Calculated properties

- tetragonal SrTiO3 (I4/mcm), Ru on Ti's site, charge 0, spin 1, about C1 symmetry, nucleus: Sr with 12 O at 2.65 to 2.87 Å, 3.39 Å from the atom with the most spin: r2SCAN on HSE06 geometries (remark: some of the distortion may be the host's own; the isotropic part lacks core polarization) a_iso(⁸⁷Sr) -0.69 MHz, dipolar hyperfine coupling constant T of ⁸⁷Sr (A∥ = a_iso + 2T) -0.12 MHz